Calculated properties

[r²SCAN+U] Mn5O8(1 1 0) surface in C2/m, monoclinic, outermost layer O, subsurface O and Mn: local magnetic moment of the topmost Mn atoms = 3.13 Bohr magnetons
[r²SCAN+U] ZnInVF6(1 0 0) surface in C2, monoclinic, outermost layer half a plane of F, subsurface half a plane of F and F: local magnetic moment of the topmost V atoms = 1.49 Bohr magnetons
[r²SCAN] SrMg2MnN4 in Pmn21, (110) surface, ending in Sr over N: local magnetic moment of the topmost Mn atoms = 0.83 Bohr magnetons
[r²SCAN+U] Mg2V3O8(1 0 0) surface in C2/m, monoclinic, outermost layer Mg, subsurface 2 O: local magnetic moment of the topmost V atoms = 0.76 Bohr magnetons
[r²SCAN+rVV10] RbGd2CuSe4(0 0 1) surface in Cmcm, orthorhombic, outermost layer half a plane of RbCuSe, subsurface Se: local magnetic moment of the topmost Gd atoms = 6.98 Bohr magnetons
[r²SCAN] Gd4B3C4(1 1 -1) surface in P2/m, monoclinic, outermost layer GdBC, subsurface Gd2BC2: local magnetic moment of the topmost Gd atoms = 6.95 Bohr magnetons
[r²SCAN] La2Mn2O3Se2(1 0 1) surface in I4/mmm, tetragonal, outermost layer half a plane of MnO, subsurface La: local magnetic moment of the topmost Mn atoms = 3.91 Bohr magnetons
[r²SCAN+U] spinel ZnFe2O4 in Fd-3m, (110) surface, ending in half a plane of O over half a plane of Fe, half a plane of O and ZnFeO2: local magnetic moment of the topmost Fe atoms = 3.56 Bohr magnetons
[r²SCAN] Ag2CrO2(PO4) in C2/m, (201) surface, ending in Ag2O over 3 O: local magnetic moment of the topmost Cr atoms = 0.81 Bohr magnetons
[r²SCAN] rutile CrO2(1 1 0) surface in P42/mnm, tetragonal, outermost layer O, subsurface Cr2O2: local magnetic moment of the topmost Cr atoms = 1.71 Bohr magnetons
[r²SCAN+rVV10] AgBi2F12 in P-1, (100) surface, ending in F over 2 F: local magnetic moment of the topmost Ag atoms = 0.58 Bohr magnetons
[r²SCAN+U] MnFeF5(1 1 -2) surface in C2/c, monoclinic, outermost layer 2 F, subsurface F: local magnetic moment of the topmost Mn atoms = 4.15 Bohr magnetons, local magnetic moment of the topmost Fe atoms = 4.00 Bohr magnetons